Computed values

| Formula | Symmetry | System | Functional | Remark | Surface energy γ [J m-2] | observed |
|---|---|---|---|---|---|---|
| Cu2Co(001) surface | I4/mmm | thickness t = 16.8 Å | SevenNet-l3i5 (machine-learned potential) | - | 1.3 | - |
| AlPt2Mg(001) surface | P2_1 | thickness t = 10.0 Å | GGA-PBEsol | - | 1.3 | - |
| platinum(001) surface | Fm-3m | thickness t = 3.9 Å | revPBE | doubtful: it includes the strain energy of another functional's geometry | 1.6 | Pt (Fm-3m): mean surface energy = 2.28 J/m² (at the melting point) |
| WC-type niobium nitride(11-20) surface | - | thickness t = 8.8 Å | GGA-PBEsol | - | 3.2 | - |
| beta-Zn2BaAs2(101) surface | I4/mmm | thickness t = 11.7 Å | GGA-PBE | - | 0.6 | - |
| chalcopyrite AgAlS2 | I-42d | (110) surface, 9.9 Å film | PBEsol+D3(BJ) | doubtful: it includes the strain energy of another functional's geometry | 0.8 | - |
| scheelite zirconium germanate(001) surface | - | thickness t = 5.3 Å | SevenNet-l3i5 (machine-learned potential) | - | 0.9 | - |
| Hf2CrCN2(11-20) surface | P3m1 | thickness t = 9.5 Å | GGA-PBEsol | - | 3.1 | - |